| Compound | Symmetry | Functional | Formation energy [eV per atom] |
|---|---|---|---|
| KBaBi | F-43m, cubic | DFT (PBEsol) | -0.69 |
| SnMo2CGe2 | I-4m2, tetragonal | r2SCAN meta-GGA | 0.47 |